When TiCo2IrSi5 [P3m1] is calculated with r2SCAN meta-GGA, the electronic density of states near the Fermi level (within about 0.2 eV) is 0.485 states/eV per atom. We ran vdW-DF3-opt1 on face-centered cubic palladium ((111) plane strained biaxially by -0.75%) and found that its electronic density of states near the Fermi level (within about 0.2 eV) is 2.262 states/eV per atom and its mean Fermi velocity ⟨vF⟩ is 2.886 10⁵ m/s.